When a neutral Cu vacancy (V(Cu)) in Y₃PdCu₂ (space group P4/mmm) (24-atom supercell) is calculated with r²SCAN, the DOS within ~0.4 eV of E_F is 0.714 states/eV per atom.